Calculated properties

crystal  space group  case  theory  result
orthorhombic sodium hydroxide  -  P21/m symmetry prior to optimization  PBEsol  calculated minimum direct band gap 2.986 eV
CoNiCu4  R-3m  -  LDA  net spin moment 0.22 μB/atom